Simulation summary

compound & space group & system & functional & remark & result \\
\hline
baddeleyite (ZrO$_{2}$) & - & Ag on the Zr site, charge +2, spin 1/2, about C1 symmetry, nucleus: Ag with 6 O at 1.96 to 2.10 Å, part of the defect, 2.87 Å from the atom with the most spin & DD-PBE0 on HSE06 geometries & a lower, rearranged state exists & net spin on the atom (in its Voronoi cell) -0.003 electrons \\
the reaction MoBr4* + Al* → MoBr3* + AlBr* on Mo(110) precovered with 14.3 Al per nm² & - & 1.12 nm² cell & r²SCAN+rVV10//rev-vdW-DF2 & the same calculation in rev-vdW-DF2 missed its lab check on clean surfaces' barriers; it may split as it lands & activation barrier from the separately adsorbed reactants 0.65 eV \\
a single Zn adatom at an A step (with a square microfacet) of Co(0001) & - & - & transition-state theory on RPBE & the same calculation in r2SCAN+rVV10 missed its lab check on barriers & rate per path of hopping along the step's foot (25 °C) 1.1e+09 s⁻¹; rate per path of hopping along the step's foot (100 °C) 5.3e+09 s⁻¹; rate per path of hopping along the step's foot (250 °C) 3.2e+10 s⁻¹; rate per path of hopping along the step's foot (400 °C) 8.8e+10 s⁻¹ \\
InMe3 adsorbed on GaN(10-10), with one F on each top Ga and one H on each top N & - & molecular adsorption, coverage 1.01 nm⁻² & r²SCAN+rVV10 & at best metastable, as a reacted form is lower in r2SCAN+rVV10 & shortest bond from adsorbate In to surface F 2.44 Å; largest change in In-C bond length on adsorption 0.016 Å \\
cubic SiC & F$\bar{4}$3m & under uniaxial tension along [221], all other stress components relaxed & DFT (r2SCAN) & this method missed its lab check & ideal tensile strength (first peak of the true stress) 49.4 GPa; ratio of the ideal strength to the Young's modulus 0.093 \\
cubic InAs & F$\bar{4}$3m & strained along the (110) plane normal, no lateral cell relaxation & DFT (r2SCAN) & - & distance between the In-As neighbours that the load stretches most (at 0% tensile strain) 2.646 Å; distance between the In-As neighbours that the load stretches most (at 1.2% tensile strain) 2.660 Å; distance between the In-As neighbours that the load stretches most (at 3% tensile strain) 2.684 Å; distance between the In-As neighbours that the load stretches most (at 6% tensile strain) 2.725 Å; distance between the In-As neighbours that the load stretches most (at 9% tensile strain) 2.771 Å; distance between the In-As neighbours that the load stretches most (at 12% tensile strain) 2.821 Å \\
Pd2Si & P-62m & Mn on Si's site, the lowest of the inequivalent sites & RPBE on r²SCAN geometries & not checked against measurements & solution energy (against bulk Mn and bulk Si) 1.19 eV \\
the aqueous oxidation of the Ge-Si bond of Ge(OSiH3)3-SiH3 (a cluster model of SiGe under its native oxide) by HO2⁻ & - & 3 further explicit waters, etchant at 1 mol/L, multistep oxidation & PBE0-D3(BJ)/SMD//B3LYP-D4 & this method missed its lab check; another path, with a much lower barrier, may be taken instead; ωB97M-V's barriers for Ge and SiGe are far above those from measured etch rates & Gibbs energy barrier at 25 °C (largest rise from the reactants or any minimum reached first, even off the path) 54.9 kJ/mol; log10 of the Eyring rate per bond in s⁻¹ (25 °C, 1 mol/L of etchant) 3.2 \\
one additional Ni atom in normal-density a-SiO$_{2}$ (bond-switching model) & - & q = +1, cell-to-cell mean & DD-PBE0 on r²SCAN geometries & not checked against measurements; the glass is a bond-switching model & barrier to migrate 10 Å from its lowest site 0.84 eV \\
bare In0.5Ga0.5As(110) & - & etch step NF3(g) → F (on 1 In) + NF2 (on 1 As) (NF3 breaking its N-F bond), 1.46 nm² cell & HSE06-D3(BJ)//r²SCAN+rVV10 & its k-points omit Γ, so the gap may be too wide; the alloy is an ordered stand-in & calculated gap of the thin slab with its surface states (before the step) 1.97 eV; highest occupied level of the slab (before the step, relative to vacuum) -5.54 eV; lowest unoccupied level of the slab (before the step, relative to vacuum) -3.56 eV; calculated gap of the thin slab with its surface states (at the transition state) 1.41 eV; calculated gap of the thin slab with its surface states (with the products adsorbed) 1.97 eV \\
gaseous NbOCl & - & name: chlorooxoniobium & binary-encounter-Bethe (BEB) theory on Hartree-Fock orbitals with an ωB97M-V threshold & not checked against measurements & total electron-impact ionization cross section at 10 eV 0.271 Å²; total electron-impact ionization cross section at 12 eV 0.622 Å² \\
RuSi & Pm-3m & free-standing 1.86 nm thick (110) film, 9 atomic layers, 300 K, current along [001] & PBEsol on rescaled r²SCAN geometries & not checked against measurements & ballistic conductance per width 16.3 G₀/nm; ballistic conductance per cross-sectional area 0.682 ×10¹⁵ S/m²; ratio to the bulk's ballistic conductance per area 1.50; ratio to the bulk's conductivity (at the same constant relaxation time) 1.07 \\
fluorinated ZnO(10$\bar{1}$0) surface of wurtzite, 11.9 F per nm² & - & intact adsorbed acetic acid, at a coverage of 0.75/nm² & r²SCAN on r²SCAN+rVV10 geometries & the surface is metastable, as it has a lower form & shift of the vacuum level by the adsorbate (relative to the adsorbate-free surface) -0.57 eV \\
gaseous Ba2(C9H19N4)4 in the saturated vapor over solid Ba2(C9H19N4)4 (C9H19N4 has SMILES CC(=CC(C)=NN(C)C)[N-]N(C)C) & - & molecular crystal, SG P$\bar{1}$, 1 f.u./primitive cell & rev-vdW-DF2 & this method missed its lab check on differences between like compounds; melting and decomposition are ignored; this method overstates metal-organics' vapor pressures, on average over tenfold; a very soft mode may overstate the entropy and pressure; this functional's sublimation energies depend on the pseudopotentials & mole fraction (at the temperature where the vapor pressure is 1 Torr) 1.8e-05 \\
originally bare monoclinic HfO$_{2}$($\bar{1}$11) on which O has been replaced by 2 Cl at 0.8 per nm² & - & recoil ejection of Hf from the surface, Hf kicked along the outward surface normal, bonded by 5 Hf-O and 2 Hf-Cl bonds, 1.77 Å beneath the topmost atom, 1.31 nm² supercell, T = 0 K & PBEsol on r²SCAN geometries & not checked against measurements & frozen-atom removal energy (to take neutral Hf far away with every atom frozen) 24.59 eV \\
one Ar atom on free-standing graphene with a trivacancy & - & - & RPBE-D3(0) on r²SCAN+rVV10 geometries & r2SCAN+rVV10 missed its lab check on the few such cases measured & adsorption energy (in its physisorption well, negative if bound) -0.080 eV \\
vacant Si site near the boundary between Si$_{4}$O$_{5}$N$_{2}$ and a Si(001) substrate & - & 2.1 Å into the Si from interface 1, at a site bonded to 4 Si & hybrid DFT (HSE06) & one site in one model; one charge is only metastable; this method missed its lab check & vertical level above valence band of Si (charge +2 to +1) 0.35 eV; relaxation energy after the vertical transition (charge +2 to +1) 0.49 eV; mass-weighted displacement ΔQ between the charge states (+2/+1) 3.0 amu^½ Å \\
bare Al(111) surface & - & surface Al atom (bonded to 8 Al, and to C of the adsorbate; level with the adsorbate-free surface's top heavy atom; one of 2 alike) beside the adsorbed product of the step Co(C5H5)(CO)* → Co(C5H5)* + CO* (earlier: CoCp(CO)2 dissociates at its bond to CO), at a coverage of 0.91/nm² & r²SCAN on r²SCAN+rVV10 geometries & the product may have lower forms & Bader charge of Al (ground state) 0.55 e; Bader charge of Al (with the core hole, counting its charge) -0.91 e; range of the initial-state Al 2p3/2 shifts over the like atoms (highest less lowest) 0.31 eV \\
a 2-atom Re cluster on α-cristobalite SiO2(101) with 4.9 single silanols per nm² & - & lowest form found, unreacted with the surface & HSE06+D3(BJ)//r²SCAN+rVV10 & the same calculation in r2SCAN+rVV10 missed its lab check; rests on an intact structure that is metastable against reacting with the surface & binding energy per atom against isolated adatoms (positive if bound) 1.34 eV; energy to detach one atom as an isolated adatom 2.67 eV; binding energy per atom against free atoms (positive if bound) 1.77 eV \\
In-Ga-Zn oxide (amorphous, 2:1:3 metal atomic ratio) & - & H atom (of a hydroxyl; nearest O at 0.985 and 1.70 Å; its O has Ga at 1.89 Å (which has 5 O), Zn at 1.95 Å (4 O)) at interstitial H (charge -1; as a hydroxyl; nearest metals Zn at 2.4 Å, Zn at 2.5 Å, Ga at 2.5 Å, In at 2.8 Å and Ga at 3.0 Å) & DFT (r2SCAN) & such values missed their lab check, which had only other elements; a learned potential made the glass; metals trap two of the electrons, and in HSE06 such forms are almost never as stable as charge +1; includes a lasting rearrangement of the glass & quadrupole coupling C_Q of ²H 0.225 MHz; field-gradient asymmetry η 0.12 \\
cubic AlAs & F$\bar{4}$3m & carbon on the arsenic sublattice at the Al-core 90° Shockley partial dislocation, Burgers vector 1/6⟨112⟩, line along ⟨110⟩, glide plane (111), core structure: glide set, with the double-period reconstruction, one defect per 16.1 Å of line & DFT (r2SCAN) & - & distance from C to its nearest atom (at the core, charge +1) 1.93 Å; Löwdin charge of C (at the core, charge +1) -1.08 e; distance of its best site from the core's centre (charge +1) 4.7 Å; excess Voronoi volume of its best site in the clean core (charge +1) -2.7 % \\
Mn_3 cluster on Ru(0001) fully covered with H occupying the fcc hollow sites & - & most stable configuration found, no reaction with the surface & r²SCAN+rVV10 & this method missed its lab check; rests on an intact structure that is metastable against reacting with the surface & binding energy per atom against isolated adatoms (positive if bound) 0.31 eV; energy to detach one atom as an isolated adatom 0.69 eV; binding energy per atom against free atoms (positive if bound) 2.93 eV \\
chlorine-passivated α-Al$_{2}$O$_{3}$(0001), 5.1 terminal Cl + 5.1 bridging OH per nm² & - & N atom (in C4H12NSi; bonded to 2 C and Si, and to Al of the surface) of the adsorbed product of the step O-H* + SiH2(NEt2)2 → O-SiH2(NEt2)* + HNEt2, at a coverage of 0.73/nm² & r²SCAN ΔSCF on r²SCAN+rVV10 geometries & its lab check passed, but had no case like this; the product may have lower forms & core-level N 1s binding energy (from the vacuum level of the adsorbate-free surface, calibrated to one measured line) 405.30 eV \\
O penetration into hexagonal MoSi$_{2}$ through its Si-terminated (10$\bar{1}$1) surface & - & O overlayer of areal density 5.6 nm⁻² (4 atoms per cell), most weakly held atom penetrating from its optimal site on the surface to its optimal site no more than 2.15 Å beneath it, remainder left adsorbed & r²SCAN+rVV10 + harmonic transition-state theory on rescaled rev-vdW-DF2 geometries and vibrations & not checked against measurements; rough, as the saddle is mainly a motion of other atoms; the saddle leads to a state with a displaced host atom & log10 of the rate constant in s⁻¹ (200 °C) -9.1; log10 of the rate constant in s⁻¹ (300 °C) -5.2; log10 of the rate constant in s⁻¹ (400 °C) -2.5 \\
gallium zinc oxide (amorphous, 5 Ga per 1 Zn) & - & O atom (of those within 4 Å) whose 1s level changes most at an O vacancy holding two H (charge 0) & DFT (r2SCAN) & such values missed their lab check; a learned potential made the glass; some sites include a lasting rearrangement of the glass & size of the quadrupole coupling C_Q of ¹⁷O (mean over 8 sites) 5.50 MHz; size of the quadrupole coupling C_Q of ¹⁷O (lowest of 8 sites) 3.99 MHz; size of the quadrupole coupling C_Q of ¹⁷O (highest of 8 sites) 7.15 MHz; scatter (1σ) of the size of the quadrupole coupling C_Q of ¹⁷O (over 8 sites) 0.90 MHz \\
interstitial O in amorphous In-Ga-Zn oxide (In:Ga:Zn = 1:3:2) & - & mean over sites & HISS + transition-state theory with r²SCAN prefactors & a learned potential made the glass; not checked against measurements; it may sooner change its charge at some sites; a lower hop is often missed & log10 of the lowest-barrier hop's rate per second (charge -2, the spare oxide ion moves on, at 100 °C) -0.4; log10 of the lowest-barrier hop's rate per second (charge -2, the spare oxide ion moves on, at 250 °C) 3.4; log10 of the lowest-barrier hop's rate per second (charge -2, the spare oxide ion moves on, at 400 °C) 5.5 \\
CdF2(111) & - & reaction Cd* + F* + Si(CH3)3(OCH3)(g) → Cd(OCH3)* + SiF(CH3)3(g) at a top Cd atom (originally bonded to 7 F), 1.50 nm² cell & RPBE//r²SCAN+rVV10 & not checked against measurements; a state may be metastable & reaction energy of the ligand's uptake -0.17 eV \\
tetragonal ordered Mg$_{0.5}$Zn$_{0.5}$Se & P$\bar{4}$m2 & Y on the Zn site, alloy with ordered site occupancies, growth conditions best suited to forming the defect, μ_Y − μ_Y(elemental) = -3 eV, μ_Zn − μ_Zn(elemental) = 0 eV & r²SCAN+rVV10 with HSE06 band edges + a hydrogenic model with r²SCAN's band mass & not checked against measurements & formation energy with Fermi level at valence band top (charge 0) 2.22 eV \\
pristine (100)-oriented Si$_{0.5}$Ge$_{0.5}$ surface with p(2×2)-ordered asymmetric dimers & - & one impact of a neutral 5 eV H atom, target at 0 K, bombarded at normal incidence, line of incidence 0.80 Å from Ge in the surface plane and 1.81 Å from Ge 1.5 Å beneath it, depth zero at the highest host atom, negative on the vacuum side & r²SCAN molecular dynamics & one trajectory, not a mean & kinetic energy of the slab (at 0.3 fs) 0.00 eV; kinetic energy of the slab (at 2.3 fs) 0.00 eV; kinetic energy of the slab (at 4.2 fs) 0.00 eV; kinetic energy of the slab (at 6 fs) 0.00 eV; kinetic energy of the slab (at 7.7 fs) 0.06 eV; kinetic energy of the slab (at 8.4 fs) 0.15 eV \\
reaction Ni(iPr-amd)* + H* → Ni* + HiPr-amd* on Ni/Si-terminated NiSi(010) (axes b < a < c) & - & HiPr-amd: N,N'-diisopropylacetamidine, iPr-amd: N,N'-diisopropylacetamidinate & r²SCAN+rVV10//rev-vdW-DF2 & the same calculation in rev-vdW-DF2 missed its lab check & activation barrier from the separately adsorbed reactants 1.66 eV \\
rutile cell of 8 TiO$_{2}$ formula units with 1 Ti replaced with Mg and 1 O atom removed & - & lowest-energy configuration found, (110) film epitaxially strained to SnO$_{2}$, space group P1, axes of the ideal rutile cell with a ≤ b & DFT (PBEsol) & not checked against measurements; for one orientation of the dopants; the film keeps a shear from its dopants' order & lattice constant a 4.595 Å; lattice constant b 4.605 Å; lattice constant c 3.212 Å \\
InP & - & Ga on the P site, charge +3, spin 1/2, about Cs symmetry, nucleus: In with 4 P at 2.53 to 2.63 Å, 3.66 Å from the atom with the most spin, mean of 2 alike & r²SCAN on HSE06 geometries & this charge is never the stable one; the isotropic part lacks core polarization; in a test radical the isotropic part was over 25% off the all-electron value & isotropic ¹¹⁵In hyperfine coupling a 26.3 MHz; axial ¹¹⁵In hyperfine coupling b (A∥ = a + 2b) 1.61 MHz \\